r²SCAN gives tetragonal Al₄O₂₀Zn₁₅ [I-4, No. 82] a density of 5.06 g/cm³, an energy above competing phases of 108 meV/atom, a cohesive energy of 4.33 eV/atom and a states at Fermi level of 0.05 per eV per atom.
r²SCAN gives ScHfTe3 [R-3] a density of 6.86 g/cm³, an energy above competing phases of 1 meV/atom, a cohesive energy of 4.62 eV/atom and a states at Fermi level of 0.44 per eV per atom.
r2SCAN+U gives tetragonal Mo₂O₇Y₂ [I4₁/a, No. 88] a density of 5.86 g/cm³ and an energy above competing phases of -24 meV/atom.
r²SCAN predicts that rhombohedral ordered Sn₀.₅Ge₀.₅Te [R3m, No. 160] has a density of 6.08 g/cm³ and a cohesive energy of 3.06 eV/atom.
r²SCAN predicts that eta-MgZn2 [P63/mmc] has a density of 5.38 g/cm³, an energy above competing phases of -21 meV/atom, a cohesive energy of 1.71 eV/atom and a states at Fermi level of 0.21 per eV per atom. In the lab, MgZn2 (η', distorted Ni2In (B8_2) type, P21/m) shows a density of 4.34 g/cm³ (density from lattice constants, precipitate in Al-Zn-Mg alloy, electron diffraction).
GGA-PBEsol predicts that hexagonal InN₂W [P-6m2, No. 187] has a density of 10.62 g/cm³, an energy above competing phases of 78 meV/atom and a states at Fermi level of 0.44 per eV per atom.
r²SCAN gives orthorhombic Ga₂P₂SZn [Cmc2₁, No. 36] a density of 4.11 g/cm³, an energy above competing phases of 48 meV/atom and a cohesive energy of 3.44 eV/atom.
r²SCAN gives trigonal As₃Li₅MgZn [P3m1, No. 156] a density of 3.47 g/cm³, an energy above competing phases of 18 meV/atom and a cohesive energy of 2.73 eV/atom.
r²SCAN gives hexagonal CaIr₄Y [P6₃mc, No. 186] a density of 14.01 g/cm³, an energy above competing phases of -10 meV/atom, a cohesive energy of 6.49 eV/atom and a states at Fermi level of 0.61 per eV per atom.
r2SCAN+rVV10 gives monoclinic Sn₃Te₆Y₂ [C2/m, No. 12] a density of 5.85 g/cm³, an energy above competing phases of 39 meV/atom and a cohesive energy of 3.98 eV/atom.
r²SCAN gives monoclinic AgBi₃O₆ [P2₁/c, No. 14] a density of 9.30 g/cm³, an energy above competing phases of 38 meV/atom and a cohesive energy of 3.65 eV/atom.
r2SCAN+rVV10 predicts that orthorhombic BaHgK₂Sb₂ [Pmc2₁, No. 26] has a density of 5.21 g/cm³, an energy above competing phases of -1 meV/atom and a cohesive energy of 2.49 eV/atom.
r²SCAN gives melilite-type Be₂O₇SiY₂ a density of 4.42 g/cm³, an energy above competing phases of -18 meV/atom and a cohesive energy of 6.81 eV/atom. Experiment gives it a density of 4280 kg/m³, or 4.28 g/cm³.
r2SCAN+U gives rhombohedral CrGe₂LiO₆ [R-3, No. 148] a density of 4.62 g/cm³ and an energy above competing phases of 91 meV/atom.
r²SCAN predicts that monoclinic Cs₂GaORbS₂ [P2₁/c, No. 14] has a density of 3.92 g/cm³, an energy above competing phases of 3 meV/atom and a cohesive energy of 3.46 eV/atom.
r²SCAN predicts that aluminium nitride has a density of 3.27 g/cm³, an energy above competing phases of -1623 meV/atom and a cohesive energy of 5.82 eV/atom. Measurements on it find a density of 3.26 g/cm³ (2H) and a cohesive energy of 5.83 eV per atom (wurtzite).
r2SCAN+rVV10 predicts that monoclinic AlF₅HK₂O [P2, No. 3] has a density of 2.70 g/cm³, an energy above competing phases of 76 meV/atom and a cohesive energy of 4.47 eV/atom.
GGA-PBEsol predicts that rhombohedral S₃Tm₄ [R-3m, No. 166] has a density of 8.71 g/cm³ and a states at Fermi level of 0.34 per eV per atom.
r2SCAN+U predicts that triclinic Hf₃O₁₆V₄ [P-1, No. 2] has a density of 6.49 g/cm³ and an energy above competing phases of 61 meV/atom.
r2SCAN+rVV10 predicts that HgWS2 [P-3m1] has a density of 9.39 g/cm³, an energy above competing phases of 16 meV/atom, a cohesive energy of 4.49 eV/atom and a states at Fermi level of 0.10 per eV per atom.
GGA-PBEsol gives CaGeSi4 [P-3m1] a density of 2.98 g/cm³, an energy above competing phases of 36 meV/atom and a states at Fermi level of 0.11 per eV per atom.
r2SCAN+rVV10 predicts that KNbS2 [P21/m] has a density of 4.00 g/cm³, an energy above competing phases of 60 meV/atom, a cohesive energy of 4.83 eV/atom and a states at Fermi level of 0.18 per eV per atom.
r2SCAN+rVV10 gives tetragonal OsSb₂Ta₈W [P-4m2, No. 115] a density of 16.31 g/cm³, an energy above competing phases of 81 meV/atom, a cohesive energy of 7.61 eV/atom and a states at Fermi level of 0.67 per eV per atom.
r2SCAN+rVV10 gives La2MgNS2 [P-3m1] a density of 5.18 g/cm³, an energy above competing phases of 103 meV/atom, a cohesive energy of 5.44 eV/atom and a states at Fermi level of 0.26 per eV per atom.
r²SCAN gives orthorhombic Al₂GeO₅ [Imm2, No. 44] a density of 4.41 g/cm³, an energy above competing phases of 38 meV/atom and a cohesive energy of 5.86 eV/atom.
GGA-PBEsol gives Nb5N6 [P63/mcm] a density of 7.60 g/cm³ and a states at Fermi level of 0.41 per eV per atom.
r²SCAN gives hexagonal Co₃Ta [P6₃/mmc, No. 194] a density of 12.46 g/cm³ and a states at Fermi level of 0.599 per eV per atom. In the lab, Co3Ta (α, Cu3Au type, Pm-3m) shows a density of 12.25 g/cm³ (X-ray density, metastable phase, X-ray diffraction).
r²SCAN predicts that AgPbO2 [R-3m] has a density of 8.10 g/cm³, an energy above competing phases of 122 meV/atom, a cohesive energy of 3.50 eV/atom and a states at Fermi level of 0.42 per eV per atom.
r²SCAN predicts that tetragonal AlCuLi₂Si₂ [P-4m2, No. 115] has a density of 2.78 g/cm³, an energy above competing phases of 175 meV/atom, a cohesive energy of 3.39 eV/atom and a states at Fermi level of 0.31 per eV per atom.
r²SCAN predicts that Gd2Y2O4TeF2 [I4/mmm] has a density of 6.72 g/cm³, an energy above competing phases of 15 meV/atom and a cohesive energy of 6.61 eV/atom.
r²SCAN predicts that rhombohedral rubidium niobate [R3m, No. 160] has a density of 5.48 g/cm³, an energy above competing phases of 29 meV/atom and a cohesive energy of 5.82 eV/atom.
r²SCAN predicts that NaZn9Si2 [I41/amd] has a density of 5.82 g/cm³, a cohesive energy of 1.90 eV/atom and a states at Fermi level of 0.284 per eV per atom.